[DFT (PBEsol)] zinc-blende ZnS(110), with one H2S for each top Zn, a third of them split into SH and H, band of the free S-H stretch of weakly hydrogen-bonded SH2 bonded to Zn (one mode per cell) at the reacting site after the step S-H* + HfCl4 → S-HfCl3* + HCl, 1.2 nm² cell (remark: the product may have lower forms): average length of the bonds undergoing the stretching vibration = 1.359 Å
[rev-vdW-DF2] bare Si(001)-2×1, band of the Si-Cl stretch of Cl bonded to Si (one mode per cell) at the reacting site after the step SiH3Cl(g) → SiH2Cl* + H* (at the two atoms of one dimer (bare Si and bare Ge)), 2.4 nm² cell (remark: the product may have lower forms): average length of the bonds undergoing the stretching vibration = 2.090 Å
[r²SCAN+rVV10] α-cristobalite SiO₂(101) slab bearing 4.9 single silanols (≡Si-OH) per square nanometer of surface, band of the O-H stretch of hydrogen-bonded OH bonded to Si (one mode per cell) at the reacting site after the step Zr-O-H* + HfCl4 → Zr-O-HfCl3* + HCl (earlier: ZrCl4 binds at O-H and loses Cl as HCl, then H2O replaces the grafted group's Cl with OH, releasing HCl (three times)), 1.6 nm² cell (remark: the product may have lower forms): average length of the bonds undergoing the stretching vibration = 0.973 Å, Cartesian spring constant between the bonded atoms along the internuclear axis = 43.7 eV/Å², H···O H-bond distance = 1.89 Å
[r²SCAN+rVV10] hydroxylated monoclinic HfO2(001), with 7.6 bridging OH per nm², band of the Hf-O stretch of OH bonded to three Hf (the lower in wavenumber of 2 such; one mode per cell) at the reacting site before the step O-H* + O-HfCl3* → (O)2HfCl2* + HCl (earlier: HfCl4 binds at O-H and loses Cl as HCl; one surface proton had also moved), 1.1 nm² cell: average length of the bonds undergoing the stretching vibration = 2.225 Å, Cartesian spring constant between the bonded atoms along the internuclear axis = 3.5 eV/Å²
[r²SCAN+rVV10] amorphous InGaZnO₄ surface with 6.9 OH groups per nm², band of the O-H stretch of weakly hydrogen-bonded OH bonded to Ga and W (one mode per cell) at the reacting site before the step O-H* + O-WF5* → (O)2WF4* + HF (earlier: WF6 binds at O-H and loses F as HF), 1.2 nm² cell (remark: one small patch, and a learned potential made the glass): average length of the bonds undergoing the stretching vibration = 0.971 Å, Cartesian spring constant between the bonded atoms along the internuclear axis = 45.3 eV/Å², H···O H-bond distance = 2.26 Å
[rev-vdW-DF2] β-Si3N4(0001) with 6.0 NH2 and 6.0 NH per nm², band of the N-H stretch of weakly hydrogen-bonded NH bonded to two Si (the higher in wavenumber of 2 such; one mode per cell) at the reacting site before the step N-HfCl3* + NH3 → N-HfCl2(NH2)* + HCl (earlier: HfCl4 binds at N-H and loses Cl as HCl), 1.5 nm² cell: average length of the bonds undergoing the stretching vibration = 1.024 Å
[DFT (PBEsol)] bare Rh(111), band of the antisymmetric Rh-O stretch of O bonded to three Rh (4 modes per cell) at the reacting site after the step O2 → O* + O* (O2 dissociates at its O-O bond), 1.0 nm² cell (remark: the product may have lower forms): average length of the bonds undergoing the stretching vibration = 1.978 Å
[rev-vdW-DF2] clean Mo(110), band of the Al-C stretch of CH3 bonded to Al (one mode per cell) at the reacting site after the step AlMe3 → AlMe2* + Me*, 1.1 nm² cell (remark: the product may have lower forms): average length of the bonds undergoing the stretching vibration = 1.973 Å
[DFT (PBEsol)] hydroxylated α-Al2O3(0001), with 15.3 bridging OH per nm², band of the Al-O stretch of OH bonded to two Al and Hf (mixed with the C-C stretch of CH3 bonded to C; one mode per cell) at the reacting site after the step O-H* + Hf(MeCp)2Me(OMe) → O-Hf(MeCp)2(OMe)* + CH4, 1.4 nm² cell (remark: the product may have lower forms): average length of the bonds undergoing the stretching vibration = 1.863 Å
[r²SCAN+rVV10] p(2×2) asymmetric-dimer phase of bare Ge(100), band of the antisymmetric C-H stretch of CH2 bonded to C and N (the higher in wavenumber of 2 such; 2 modes per cell) at the reacting site after the step Hf(NEtMe)4 → Hf(NEtMe)3* + NEtMe*, 1.3 nm² cell (remark: the product may have lower forms): average length of the bonds undergoing the stretching vibration = 1.098 Å, Cartesian spring constant between the bonded atoms along the internuclear axis = 28.4 eV/Å²
[DFT (PBEsol)] bare bixbyite In2O3(111), band of the Hf-Cl stretch of Cl bonded to Hf (the lower in wavenumber of 2 such; one mode per cell) at the reacting site after the step HfCl4 → HfCl3* + Cl*, 1.8 nm² cell (remark: the product may have lower forms): average length of the bonds undergoing the stretching vibration = 2.354 Å
[rev-vdW-DF2] Ru(0001) covered by a quarter monolayer of hcp-hollow O in a (2×2) structure, band of the antisymmetric Ti-N stretch of N bonded to two C and Ti (mixed with the rock of CH3 bonded to N; one mode per cell) at the reacting site after the step Ti(NMe2)4 → Ti(NMe2)3* + NMe2*, 1.0 nm² cell (remark: the product may have lower forms): average length of the bonds undergoing the stretching vibration = 1.944 Å
[rev-vdW-DF2] bare Ir(111), band of the C-C stretch of CH bonded to two C and Ir (mixed with the C-C stretch of C bonded to three C; one mode per cell) at the reacting site after the step Pt(MeCp)Me3 → Pt(MeCp)Me2* + Me*, 1.0 nm² cell (remark: other bonds also changed, which the equation doesn't show; the product may have lower forms): average length of the bonds undergoing the stretching vibration = 1.449 Å
[r²SCAN+rVV10] clean Pt(111), band of the antisymmetric Ru-O stretch of O bonded to Pt and Ru (one mode per cell) at the reacting site after the step RuO4 → RuO3* + O*, 1.1 nm² cell (remark: the product may have lower forms): average length of the bonds undergoing the stretching vibration = 1.783 Å, Cartesian spring constant between the bonded atoms along the internuclear axis = 24.4 eV/Å²
[r²SCAN+rVV10] clean Si0.25Ge0.75(001)-2×1, band of the Si-H stretch of SiH bonded to two Ge and Si (one mode per cell) at the reacting site after the step BH3(g) → BH2* + H* (at the two atoms of one dimer (bare Si and bare Si)), 2.5 nm² cell (remark: the product may have lower forms): average length of the bonds undergoing the stretching vibration = 1.499 Å, Cartesian spring constant between the bonded atoms along the internuclear axis = 15.4 eV/Å²
[DFT (PBEsol)] hydroxylated monoclinic ZrO2(001), with 7.5 bridging OH per nm², band of the O-H stretch of OH bonded to two Zr (4 modes per cell), 1.1 nm² cell: average length of the bonds undergoing the stretching vibration = 0.972 Å